bare TiN(100), reaction MoCl5 → MoCl4* + Cl* (dissociative adsorption), 1.16 nm² cell by r2SCAN+rVV10 (remark: its electronic state is in doubt) → transition-state interatomic distance of the Mo–Cl bond broken in the reaction 3.46 Å, lower bound on the magnitude of the imaginary frequency at the transition state 64 1/cm
bare Ir(111), reaction MoO2Cl2 → MoO2Cl* + Cl*, 1.02 nm² cell by r2SCAN+rVV10 → Mo–Cl separation at the saddle point for the bond that breaks 3.60 Å, lower bound on the magnitude of the imaginary vibrational frequency at the transition state 52 1/cm, ZPE correction to the transition-state energy, relative to the separated reactants 0.00 eV